Computed values

When the tetragonal CoPt8(110) surface in No. 139 (17.5 Å slab) is calculated with DFT (r2SCAN) (remark: doubtful: the cells may be in different spin or electronic states, so their differences needn't come from the stated change), the average nearest-neighbor distance ⟨dNN⟩ is 2.699 Å, the z_max − z_min of the slab's atomic positions is 15.51 Å and the minimum interatomic distance is 2.663 Å.
When the trigonal PbCdSnS3(11-20) surface in No. 156 (4.0 Å slab) is calculated with hybrid DFT (HSE06), the surface energy is 0.07 J m⁻².
We ran PET-MAD-S 1.6 (machine-learned potential) on monoclinic Mg2GaAl2 in No. 10 (remark: doubtful) and found that its compression modulus is 54 GPa.
We ran r2SCAN+SOC on the hexagonal YPtSn(10-10) surface in No. 189 (19.3 Å slab) (remark: doubtful: it includes the strain energy of another functional's geometry) and found that its surface energy is 1.38 J m⁻².